Computed values

orthorhombic gadolinium orthochromite [Cmcm]
functional: r²SCAN+U
density ρ: 7.72 g cm⁻³
decomposition energy (negative if stable): 89 meV per atom
experiment: GdCrO3 (perovskite, Pnma): density 7.662 g/cm³ (from unit-cell volume)

tetragonal Ba2ZrO4 [P4/mmm]
functional: r²SCAN+rVV10
density ρ: 6.05 g cm⁻³
E_coh: 6.55 eV/atom

La2SnTe3 [P42/nmc]
functional: r²SCAN+rVV10
density ρ: 6.83 g cm⁻³
decomposition energy (negative if stable): 37 meV per atom
E_coh: 4.77 eV/atom

trigonal V(OH)2 [P-3m1]
functional: r2SCAN
density ρ: 3.42 g cm⁻³
decomposition energy (negative if stable): 132 meV per atom
E_coh: 4.53 eV/atom

LaPt4Cd [Cmmm]
functional: r2SCAN
density ρ: 14.64 g cm⁻³
decomposition energy (negative if stable): 87 meV per atom
E_coh: 5.43 eV/atom
density of states at the Fermi energy: 0.45 per eV per atom

monoclinic Rb2Be2O3 [P21/c]
functional: r2SCAN
density ρ: 3.13 g cm⁻³
decomposition energy (negative if stable): 35 meV per atom
E_coh: 4.75 eV/atom

tetragonal ThSbN [P4/nmm]
functional: r2SCAN
density ρ: 8.61 g cm⁻³
decomposition energy (negative if stable): -8 meV per atom
E_coh: 5.90 eV/atom
density of states at the Fermi energy: 0.18 per eV per atom

rhombohedral YRe2 [R-3m]
functional: r2SCAN
density ρ: 13.73 g cm⁻³
decomposition energy (negative if stable): 8 meV per atom
E_coh: 6.62 eV/atom
density of states at the Fermi energy: 0.66 per eV per atom

triclinic P2Br7Cl11 [P1]
functional: r²SCAN+D4
density ρ: 2.57 g cm⁻³
decomposition energy (negative if stable): 25 meV per atom

rhombohedral RbEuP2O7 [R3m]
functional: r2SCAN
density ρ: 3.59 g cm⁻³
decomposition energy (negative if stable): 30 meV per atom
E_coh: 5.39 eV/atom

cubic Co2TiSi [Fm-3m]
functional: PBE
density ρ: 6.77 g cm⁻³
decomposition energy (negative if stable): -11 meV per atom
E_coh: 5.64 eV/atom
density of states at the Fermi energy: 0.25 per eV per atom

orthorhombic FrCsTe [Pnma]
functional: r²SCAN+rVV10
density ρ: 5.44 g cm⁻³
decomposition energy (negative if stable): -10 meV per atom

orthorhombic KB2PH8 [Imm2]
functional: PBE
density ρ: 1.09 g cm⁻³
decomposition energy (negative if stable): -4 meV per atom
E_coh: 3.19 eV/atom

witherite (barium carbonate) [Pnma]
functional: r²SCAN+rVV10
density ρ: 4.40 g cm⁻³
decomposition energy (negative if stable): -390 meV per atom
E_coh: 6.19 eV/atom
experiment: density 4.3 g/cm³ (288 K)

trigonal CsLaCd2Te4 [P3m1]
functional: r2SCAN
density ρ: 5.29 g cm⁻³
decomposition energy (negative if stable): 40 meV per atom
E_coh: 3.13 eV/atom

trigonal Li5Co2F12 [P312]
functional: r²SCAN+U
density ρ: 3.57 g cm⁻³